Computed values

We ran optB88-vdW//rev-vdW-DF2 on the TiSi(210) surface reaction CH<sub>3</sub>Cl* → CH<sub>3</sub>* + Cl* (Si-terminated slab, cell edges b < c < a) (remark: not checked against measurements) and found that its reaction energy (each species adsorbed separately) is -1.19 eV.
When the reaction Al(CH3)2(Cp)* → Al(CH3)(Cp)* + CH3* on Al-terminated θ-CuAl2(001) is calculated with r2SCAN+rVV10//rev-vdW-DF2 (remark: this method puts whole depositions too far uphill; a bond is so stretched that an adsorbate may be little more than its pieces), the reaction energy (each species adsorbed separately) is -0.04 eV.
When the TiSi<sub>2</sub>(131) surface step TiI<sub>2</sub>(ad) → TiI(ad) + I(ad) (Strukturbericht C54, Si/Ti-terminated, cell edges a < b < c) is calculated with rev-vdW-DF2 (remark: this method puts whole depositions too far uphill), the reaction energy (each species adsorbed separately) is 0.66 eV.
When the reaction Mo(cht)(CO)3 → C10H7MoO3* + H* (by C-H scission; Mo(cht)(CO)3 = tricarbonyl(cycloheptatriene)molybdenum) on OH-covered Cu<sub>2</sub>O(100) (5.6 bridging OH per nm²), a model for native Cu oxide (1.43 nm² cell) is calculated with rev-vdW-DF2//r2SCAN+rVV10 (remark: not checked against measurements), the reaction energy (from the separated reactants to the adsorbed products) is 0.51 eV.
When the reaction ZrCl4* + H* → ZrCl3* + HCl* on Si-terminated ZrSi2(021) (axes c < a < b) is calculated with RPBE//rev-vdW-DF2 (remark: this method puts whole depositions too far uphill), the reaction energy (each species adsorbed separately) is 1.10 eV.
We ran rev-vdW-DF2 on dissociation of adsorbed BH<sub>2</sub>OC(CF<sub>3</sub>)(CHC(CF<sub>3</sub>)(O)) into adsorbed BHOC(CF<sub>3</sub>)(CHC(CF<sub>3</sub>)(O)) and an adsorbed H atom on the (211) surface of Ir (remark: not checked against measurements; a bond is so stretched that an adsorbate may be little more than its pieces) and found that its reaction energy (each species adsorbed separately) is -0.74 eV.
When cyclo[C(C)CCCCHCH](ads) → CC(C)CHCHCC(ads) on Ru(10-15) is calculated with r2SCAN+rVV10//rev-vdW-DF2 (remark: not checked against measurements), the reaction energy (each species adsorbed separately) is -0.96 eV.
When the reaction Si2H6* + F* → SiH3SiH2* + HF* on Mo(111) is calculated with RPBE//rev-vdW-DF2 (remark: not checked against measurements), the reaction energy (each species adsorbed separately) is -0.07 eV.